Calculated properties

[HSE06 + spin-orbit coupling] Zn₀.₆₂₅Cd₀.₃₇₅S₀.₅₆₂₅Se₀.₄₃₇₅/In₀.₁₂₅Al₀.₈₇₅As₀.₆₈₇₅P₀.₃₁₂₅ (substrate: GaAs(110)) (remark: this method failed a lab check: barrier for electrons): conduction band discontinuity ΔEc (positive if higher in In₀.₁₂₅Al₀.₈₇₅As₀.₆₈₇₅P₀.₃₁₂₅) = 0.395 eV
[HSE06 + spin-orbit coupling] GaSb/In0.625Ga0.375As0.625Sb0.375 on GaSb(001): conduction band discontinuity ΔEc (positive if higher in In₀.₆₂₅Ga₀.₃₇₅As₀.₆₂₅Sb₀.₃₇₅) = -0.641 eV, valence band discontinuity ΔEv (positive if higher in GaSb) = 0.277 eV, calculated energy gap of GaSb = 0.589 eV, calculated energy gap of In₀.₆₂₅Ga₀.₃₇₅As₀.₆₂₅Sb₀.₃₇₅ = 0.225 eV
[HSE06 + spin-orbit coupling] In0.4375Ga0.5625P/GaAs on AlAs(110): conduction band discontinuity ΔEc (positive if higher in GaAs) = -0.171 eV, valence band discontinuity ΔEv (positive if higher in In₀.₄₃₇₅Ga₀.₅₆₂₅P) = -0.463 eV, calculated energy gap of In₀.₄₃₇₅Ga₀.₅₆₂₅P = 1.90 eV, calculated energy gap of GaAs = 1.27 eV
[HSE06 + spin-orbit coupling] InAs0.4375P0.5625/InP on GaP0.25Sb0.75(110): conduction band discontinuity ΔEc (positive if higher in InP) = 0.134 eV, valence band discontinuity ΔEv (positive if higher in InAs₀.₄₃₇₅P₀.₅₆₂₅) = 0.221 eV, calculated energy gap of InAs₀.₄₃₇₅P₀.₅₆₂₅ = 0.898 eV, calculated energy gap of InP = 1.25 eV
[a dielectric-dependent hybrid + spin-orbit coupling] CaHfO₃/K₀.₅Ag₀.₅TaO₃ (substrate: KTaO₃(001)) (remark: this method failed a lab check: barrier for electrons): conduction band discontinuity ΔEc (positive if higher in K₀.₅Ag₀.₅TaO₃) = -2.55 eV
[HSE06 + spin-orbit coupling] ZnMgS (Zn fraction 0.1875)/Ge (substrate: Ge(110)) (remark: this method failed a lab check: barrier for electrons): conduction band discontinuity ΔEc (positive if higher in Ge) = -0.414 eV
[HSE06 + spin-orbit coupling] Al0.6875Ga0.3125As/In0.5Ga0.5P on GaAs(001): conduction band discontinuity ΔEc (positive if higher in In₀.₅Ga₀.₅P) = -0.110 eV, valence band discontinuity ΔEv (positive if higher in Al₀.₆₈₇₅Ga₀.₃₁₂₅As) = 0.0963 eV, calculated energy gap of Al₀.₆₈₇₅Ga₀.₃₁₂₅As = 1.95 eV, calculated energy gap of In₀.₅Ga₀.₅P = 1.94 eV
[HSE06 + spin-orbit coupling] GaAs/Al0.8125Ga0.1875As0.625P0.375 on GaAs(001): conduction band discontinuity ΔEc (positive if higher in Al₀.₈₁₂₅Ga₀.₁₈₇₅As₀.₆₂₅P₀.₃₇₅) = 0.0163 eV, valence band discontinuity ΔEv (positive if higher in GaAs) = 0.601 eV, calculated energy gap of GaAs = 1.30 eV, calculated energy gap of Al₀.₈₁₂₅Ga₀.₁₈₇₅As₀.₆₂₅P₀.₃₇₅ = 1.92 eV
[HSE06 + spin-orbit coupling] InGaSb (In fraction 0.5)/InAlSb (In fraction 0.375) (substrate: GaSb(001)): conduction band discontinuity ΔEc (positive if higher in In₀.₃₇₅Al₀.₆₂₅Sb) = 0.550 eV, valence band discontinuity ΔEv (positive if higher in In₀.₅Ga₀.₅Sb) = 0.302 eV, calculated energy gap of In₀.₅Ga₀.₅Sb = 0.328 eV, calculated energy gap of In₀.₃₇₅Al₀.₆₂₅Sb = 1.18 eV
[HSE06 + spin-orbit coupling] Zn0.5Cd0.5Se/Zn0.5625Cd0.3125Mg0.125S0.3125Se0.4375Te0.25 on InP(001): conduction band discontinuity ΔEc (positive if higher in Zn₀.₅₆₂₅Cd₀.₃₁₂₅Mg₀.₁₂₅S₀.₃₁₂₅Se₀.₄₃₇₅Te₀.₂₅) = 0.302 eV, valence band discontinuity ΔEv (positive if higher in Zn₀.₅Cd₀.₅Se) = -0.206 eV, calculated energy gap of Zn₀.₅Cd₀.₅Se = 1.75 eV, calculated energy gap of Zn₀.₅₆₂₅Cd₀.₃₁₂₅Mg₀.₁₂₅S₀.₃₁₂₅Se₀.₄₃₇₅Te₀.₂₅ = 1.85 eV
[HSE06 + spin-orbit coupling] Al₀.₂₅Ga₀.₇₅As₀.₀₆₂₅P₀.₆₂₅Sb₀.₃₁₂₅/In₀.₃₁₂₅Al₀.₆₈₇₅As₀.₁₂₅P₀.₈₇₅ (substrate: GaAs(001)): conduction band discontinuity ΔEc (positive if higher in In₀.₃₁₂₅Al₀.₆₈₇₅As₀.₁₂₅P₀.₈₇₅) = -0.258 eV, valence band discontinuity ΔEv (positive if higher in Al₀.₂₅Ga₀.₇₅As₀.₀₆₂₅P₀.₆₂₅Sb₀.₃₁₂₅) = 0.756 eV, calculated energy gap of Al₀.₂₅Ga₀.₇₅As₀.₀₆₂₅P₀.₆₂₅Sb₀.₃₁₂₅ = 1.56 eV, calculated energy gap of In₀.₃₁₂₅Al₀.₆₈₇₅As₀.₁₂₅P₀.₈₇₅ = 2.06 eV
[HSE06 + spin-orbit coupling] Si0.6875Ge0.3125/Si0.375Ge0.625 on Si(001): conduction band discontinuity ΔEc (positive if higher in Si₀.₃₇₅Ge₀.₆₂₅) = 0.125 eV, valence band discontinuity ΔEv (positive if higher in Si₀.₆₈₇₅Ge₀.₃₁₂₅) = -0.328 eV, calculated energy gap of Si₀.₆₈₇₅Ge₀.₃₁₂₅ = 0.896 eV, calculated energy gap of Si₀.₃₇₅Ge₀.₆₂₅ = 0.693 eV
[HSE06 + spin-orbit coupling] Si0.53125Ge0.46875/Si0.8125Ge0.1875 on Si(001): conduction band discontinuity ΔEc (positive if higher in Si₀.₈₁₂₅Ge₀.₁₈₇₅) = -0.110 eV, valence band discontinuity ΔEv (positive if higher in Si₀.₅₃₁₂₅Ge₀.₄₆₈₇₅) = 0.291 eV, calculated energy gap of Si₀.₅₃₁₂₅Ge₀.₄₆₈₇₅ = 0.799 eV, calculated energy gap of Si₀.₈₁₂₅Ge₀.₁₈₇₅ = 0.980 eV
[HSE06 + spin-orbit coupling] Ge/Si₀.₁₂₅Ge₀.₇₅Sn₀.₁₂₅ (substrate: Ge(001)): conduction band discontinuity ΔEc (positive if higher in Si₀.₁₂₅Ge₀.₇₅Sn₀.₁₂₅) = 0.00149 eV, valence band discontinuity ΔEv (positive if higher in Ge) = -0.108 eV, calculated energy gap of Ge = 0.716 eV, calculated energy gap of Si₀.₁₂₅Ge₀.₇₅Sn₀.₁₂₅ = 0.609 eV
[HSE06 + spin-orbit coupling] InAsSb (Sb fraction 0.8125)/InAsSb (Sb fraction 0.6875) (substrate: InP₀.₁₂₅Sb₀.₈₇₅(001)) (remark: a layer has next to no gap): conduction band discontinuity ΔEc (positive if higher in InAs₀.₃₁₂₅Sb₀.₆₈₇₅) = -0.123 eV, valence band discontinuity ΔEv (positive if higher in InAs₀.₁₈₇₅Sb₀.₈₁₂₅) = 0.0147 eV, calculated energy gap of InAs₀.₁₈₇₅Sb₀.₈₁₂₅ = -0.0218 eV, calculated energy gap of InAs₀.₃₁₂₅Sb₀.₆₈₇₅ = -0.130 eV
[HSE06 + spin-orbit coupling] Si0.9375Sn0.0625/Si0.375Ge0.625 on Si(001): conduction band discontinuity ΔEc (positive if higher in Si₀.₃₇₅Ge₀.₆₂₅) = 0.250 eV, valence band discontinuity ΔEv (positive if higher in Si₀.₉₃₇₅Sn₀.₀₆₂₅) = -0.403 eV, calculated energy gap of Si₀.₉₃₇₅Sn₀.₀₆₂₅ = 0.846 eV, calculated energy gap of Si₀.₃₇₅Ge₀.₆₂₅ = 0.693 eV
[HSE06 + spin-orbit coupling] MgS/GaAs on Ge(110) (remark: this method failed a lab check: barrier for electrons): conduction band discontinuity ΔEc (positive if higher in GaAs) = -0.537 eV
[a dielectric-dependent hybrid + spin-orbit coupling] β-Al₀.₂₅In₀.₂₅Ga₁.₅O₃/β-Ga₂O₃ (substrate: β-Al₀.₂₅In₀.₂₅Ga₁.₅O₃(001)): conduction band discontinuity ΔEc (positive if higher in β-Ga₂O₃) = -0.0383 eV, calculated energy gap of β-Al₀.₂₅In₀.₂₅Ga₁.₅O₃ = 4.93 eV, calculated energy gap of β-Ga₂O₃ = 4.90 eV
[HSE06 + spin-orbit coupling] In₀.₈₁₂₅Ga₀.₁₈₇₅As₀.₀₆₂₅P₀.₉₃₇₅/In₀.₆₈₇₅Al₀.₃₁₂₅As₀.₅P₀.₅ (substrate: InP(001)): conduction band discontinuity ΔEc (positive if higher in In₀.₆₈₇₅Al₀.₃₁₂₅As₀.₅P₀.₅) = 0.164 eV, valence band discontinuity ΔEv (positive if higher in In₀.₈₁₂₅Ga₀.₁₈₇₅As₀.₀₆₂₅P₀.₉₃₇₅) = -0.0277 eV, calculated energy gap of In₀.₈₁₂₅Ga₀.₁₈₇₅As₀.₀₆₂₅P₀.₉₃₇₅ = 1.32 eV, calculated energy gap of In₀.₆₈₇₅Al₀.₃₁₂₅As₀.₅P₀.₅ = 1.45 eV
[a dielectric-dependent hybrid + spin-orbit coupling] β-AlIn₀.₅Ga₀.₅O₃/β-Ga₂O₃ (substrate: β-Ga₂O₃(001)): conduction band discontinuity ΔEc (positive if higher in β-Ga₂O₃) = -0.167 eV, calculated energy gap of β-AlIn₀.₅Ga₀.₅O₃ = 5.14 eV, calculated energy gap of β-Ga₂O₃ = 5.04 eV
[HSE06 + spin-orbit coupling] Cd₀.₂₅Mg₀.₇₅S₀.₀₆₂₅Se₀.₉₃₇₅/CdMgSe (Cd fraction 0.5) (substrate: InP(001)): conduction band discontinuity ΔEc (positive if higher in Cd₀.₅Mg₀.₅Se) = -0.322 eV, valence band discontinuity ΔEv (positive if higher in Cd₀.₂₅Mg₀.₇₅S₀.₀₆₂₅Se₀.₉₃₇₅) = -0.228 eV, calculated energy gap of Cd₀.₂₅Mg₀.₇₅S₀.₀₆₂₅Se₀.₉₃₇₅ = 2.88 eV, calculated energy gap of Cd₀.₅Mg₀.₅Se = 2.33 eV
[HSE06 + spin-orbit coupling] Al0.125Ga0.875P/GaAs0.4375P0.5625 on GaP(001): conduction band discontinuity ΔEc (positive if higher in GaAs₀.₄₃₇₅P₀.₅₆₂₅) = 0.0493 eV, valence band discontinuity ΔEv (positive if higher in Al₀.₁₂₅Ga₀.₈₇₅P) = -0.428 eV, calculated energy gap of Al₀.₁₂₅Ga₀.₈₇₅P = 2.23 eV, calculated energy gap of GaAs₀.₄₃₇₅P₀.₅₆₂₅ = 1.85 eV
[a dielectric-dependent hybrid + spin-orbit coupling] β-(Al₀.₇₅In₀.₂₅)₂O₃/β-(In₀.₁₂₅Ga₀.₈₇₅)₂O₃ (substrate: β-Ga₂O₃(2̄01)): conduction band discontinuity ΔEc (positive if higher in β-(In0.125Ga0.875)2O3) = -1.04 eV, calculated energy gap of β-(Al0.75In0.25)2O3 = 6.11 eV, calculated energy gap of β-(In0.125Ga0.875)2O3 = 4.87 eV
[HSE06 + spin-orbit coupling] InGaAs (In fraction 0.9375)/In₀.₃₁₂₅Al₀.₅Ga₀.₁₈₇₅As (substrate: InP(001)): conduction band discontinuity ΔEc (positive if higher in In₀.₃₁₂₅Al₀.₅Ga₀.₁₈₇₅As) = 0.726 eV, valence band discontinuity ΔEv (positive if higher in In₀.₉₃₇₅Ga₀.₀₆₂₅As) = 0.326 eV, calculated energy gap of In₀.₉₃₇₅Ga₀.₀₆₂₅As = 0.346 eV, calculated energy gap of In₀.₃₁₂₅Al₀.₅Ga₀.₁₈₇₅As = 1.40 eV
[a dielectric-dependent hybrid + spin-orbit coupling] KTaO₃/Ca₀.₅Pb₀.₅SnO₃ (substrate: SrTiO₃(001)) (remark: this method failed a lab check: barrier for electrons): conduction band discontinuity ΔEc (positive if higher in Ca₀.₅Pb₀.₅SnO₃) = 0.725 eV
[HSE06 + spin-orbit coupling] AlAsSb (Sb fraction 0.9375)/InPSb (Sb fraction 0.5) (substrate: Al₀.₀₆₂₅Ga₀.₉₃₇₅Sb(001)): conduction band discontinuity ΔEc (positive if higher in InP₀.₅Sb₀.₅) = -0.898 eV, valence band discontinuity ΔEv (positive if higher in AlAs₀.₀₆₂₅Sb₀.₉₃₇₅) = -0.130 eV, calculated energy gap of AlAs₀.₀₆₂₅Sb₀.₉₃₇₅ = 1.51 eV, calculated energy gap of InP₀.₅Sb₀.₅ = 0.480 eV
[HSE06 + spin-orbit coupling] InGaAs (In fraction 0.0625)/In₀.₃₁₂₅Ga₀.₆₈₇₅As₀.₉₃₇₅P₀.₀₆₂₅ (substrate: In₀.₃₁₂₅Ga₀.₆₈₇₅As₀.₉₃₇₅P₀.₀₆₂₅(001)): conduction band discontinuity ΔEc (positive if higher in In₀.₃₁₂₅Ga₀.₆₈₇₅As₀.₉₃₇₅P₀.₀₆₂₅) = -0.141 eV, valence band discontinuity ΔEv (positive if higher in In₀.₀₆₂₅Ga₀.₉₃₇₅As) = 0.0695 eV, calculated energy gap of In₀.₀₆₂₅Ga₀.₉₃₇₅As = 0.938 eV, calculated energy gap of In₀.₃₁₂₅Ga₀.₆₈₇₅As₀.₉₃₇₅P₀.₀₆₂₅ = 0.867 eV
[HSE06 + spin-orbit coupling] GaSb/In₀.₇₅Ga₀.₂₅As₀.₄₃₇₅Sb₀.₅₆₂₅ (substrate: In₀.₇₅Ga₀.₂₅As₀.₄₃₇₅Sb₀.₅₆₂₅(001)): conduction band discontinuity ΔEc (positive if higher in In₀.₇₅Ga₀.₂₅As₀.₄₃₇₅Sb₀.₅₆₂₅) = -0.454 eV, valence band discontinuity ΔEv (positive if higher in GaSb) = 0.249 eV, calculated energy gap of GaSb = 0.316 eV, calculated energy gap of In₀.₇₅Ga₀.₂₅As₀.₄₃₇₅Sb₀.₅₆₂₅ = 0.111 eV
[HSE06 + spin-orbit coupling] ZnO/MgZnO (Mg fraction 0.125) (substrate: ZnO(0001)): conduction band discontinuity ΔEc (positive if higher in Mg₀.₁₂₅Zn₀.₈₇₅O) = 0.167 eV, calculated energy gap of ZnO = 2.47 eV, calculated energy gap of Mg₀.₁₂₅Zn₀.₈₇₅O = 2.74 eV
[HSE06 + spin-orbit coupling] SiGe (Ge fraction 0.53125)/Ge (substrate: Si₀.₂₅Ge₀.₇₅(110)): conduction band discontinuity ΔEc (positive if higher in Ge) = 0.0945 eV, valence band discontinuity ΔEv (positive if higher in Si₀.₄₆₈₇₅Ge₀.₅₃₁₂₅) = -0.410 eV, calculated energy gap of Si₀.₄₆₈₇₅Ge₀.₅₃₁₂₅ = 0.962 eV, calculated energy gap of Ge = 0.646 eV
[HSE06 + spin-orbit coupling] Zn₀.₅₆₂₅Cd₀.₄₃₇₅S₀.₆₂₅Te₀.₃₇₅/HgMgS (Hg fraction 0.5625) (substrate: Zn₀.₄₃₇₅Mg₀.₅₆₂₅Se(001)): conduction band discontinuity ΔEc (positive if higher in Hg₀.₅₆₂₅Mg₀.₄₃₇₅S) = -0.674 eV, valence band discontinuity ΔEv (positive if higher in Zn₀.₅₆₂₅Cd₀.₄₃₇₅S₀.₆₂₅Te₀.₃₇₅) = 0.887 eV, calculated energy gap of Zn₀.₅₆₂₅Cd₀.₄₃₇₅S₀.₆₂₅Te₀.₃₇₅ = 1.58 eV, calculated energy gap of Hg₀.₅₆₂₅Mg₀.₄₃₇₅S = 1.79 eV
[HSE06 + spin-orbit coupling] In0.8125Ga0.1875As0.9375Sb0.0625/In0.6875Al0.25Ga0.0625As on InP(001): conduction band discontinuity ΔEc (positive if higher in In₀.₆₈₇₅Al₀.₂₅Ga₀.₀₆₂₅As) = 0.306 eV, valence band discontinuity ΔEv (positive if higher in In₀.₈₁₂₅Ga₀.₁₈₇₅As₀.₉₃₇₅Sb₀.₀₆₂₅) = 0.262 eV, calculated energy gap of In₀.₈₁₂₅Ga₀.₁₈₇₅As₀.₉₃₇₅Sb₀.₀₆₂₅ = 0.343 eV, calculated energy gap of In₀.₆₈₇₅Al₀.₂₅Ga₀.₀₆₂₅As = 0.911 eV